Simulation summary

| Compound | Case | Functional | Remark | Homogeneous-switching coercive field from the path's steepest slope, forward [MV/cm] | Intrinsic coercive field for backward switching, from the steepest slope of the energy path [MV/cm] |
|---|---|---|---|---|---|
| Sc-doped polar orthorhombic Hf$_{0.5}$Zr$_{0.5}$O$_2$ (Pca2₁) with Sc on 6.25% of cation sites and charge-compensating vacancies on 1.56% of O sites | (001) film at -3% biaxial strain, one quasi-random Hf15Zr15Sc2O63 cell, uniform polarization reversal with the polar and spacer layers swapping roles | r2SCAN+rVV10 | this method missed its lab check; real films switch at far lower fields | 11.8 | 11.8 |
| Si-alloyed polar Pca2₁ ZrO$_2$ with Si on 6.25% of cation sites | stress-free, one quasi-random Zr30Si2O64 cell, uniform polarization reversal with oxygen crossing the cation planes, through Pbcm | GGA-PBEsol | the same calculation in r2SCAN+rVV10 missed its lab check; real films switch at far lower fields | 17.9 | 17.9 |
| Pca2₁ HfO$_2$ with 12.5% Al on cation sites and compensating vacancies on 3.12% of O sites, dopants filling adjacent cation planes perpendicular to the b axis in turn | stress-free, Hf28Al4O62 cell, uniform polarization reversal with oxygen crossing the cation planes, through Pbcm | GGA-PBEsol | the same calculation in r2SCAN+rVV10 missed its lab check; real films switch at far lower fields | 17.8 | 27.8 |
| Dy-doped polar orthorhombic Hf$_{0.5}$Zr$_{0.5}$O$_2$ (Pca2₁) with Dy on 12.5% of cation sites and charge-compensating vacancies on 3.12% of O sites | stress-free, one quasi-random Hf14Zr14Dy4O62 cell, uniform polarization reversal with oxygen crossing the cation planes, through Pbcm | r2SCAN+rVV10 | this method missed its lab check; real films switch at far lower fields | 21.0 | 29.0 |
| GaN (wurtzite), Er content 33.3% of cation sites | stress-free, one quasi-random Ga32Er16N48 cell, uniform polarization reversal through the layered hexagonal structure | r²SCAN | the same calculation in r2SCAN+rVV10 missed its lab check; real films switch at far lower fields | 22.9 | 23.3 |
| Ca-Hf co-doped wurtzite GaN with 16.7% Ca and 16.7% Hf on the cation sites | stress-free, one quasi-random Ga32Ca8Hf8N48 cell, uniform polarization reversal through the layered hexagonal structure | r²SCAN | the same calculation in r2SCAN+rVV10 missed its lab check; real films switch at far lower fields | 22.9 | 23.2 |
| wurtzite GaN with Er on 16.7% of the cation sites | stress-free, one quasi-random Ga40Er8N48 cell, uniform polarization reversal through the layered hexagonal structure | GGA-PBEsol | the same calculation in r2SCAN+rVV10 missed its lab check; real films switch at far lower fields | 29.3 | 29.2 |
| Er-doped polar orthorhombic Hf$_{0.5}$Zr$_{0.5}$O$_2$ (Pca2₁) with Er on 12.5% of cation sites and charge-compensating vacancies on 3.12% of O sites | stress-free, one quasi-random Hf14Zr14Er4O62 cell, uniform polarization reversal with the polar and spacer layers swapping roles | r²SCAN | the same calculation in r2SCAN+rVV10 missed its lab check; real films switch at far lower fields | 6.5 | 0.8 |